{"compound": "one Li atom on free-standing monolayer 1H-WSe2 with a vacancy of one W and three of its Se neighbours (cut from the upper face)", "system": "where it lands from below", "method": "r2SCAN+rVV10", "remark": "this method missed its lab check", "height above the sheet's mid-plane [Å]": -2.03}
{"compound": "one nickel atom on an unsupported 1H-WS2 monolayer with two neighbouring sulfur vacancies on the upper side", "system": "deposited from above, final relaxed position", "method": "r2SCAN+rVV10", "remark": "this method missed its lab check", "height above the sheet's mid-plane [Å]": 1.69}
{"compound": "one Ir atom on free-standing monolayer h-BN with a Stone-Wales defect", "system": "where it lands from below", "method": "r2SCAN+rVV10", "remark": "this method missed its lab check; the atom heals the defect", "height above the sheet's mid-plane [Å]": -1.70}
{"compound": "Mg adatom on free-standing O-doped 1H-TaS2 monolayer (one upper-face S replaced by O)", "system": "relaxed adsorption configuration, approached from below", "method": "rev-vdW-DF2", "remark": "the same calculation in r2SCAN+rVV10 missed its lab check", "height above the sheet's mid-plane [Å]": -2.83}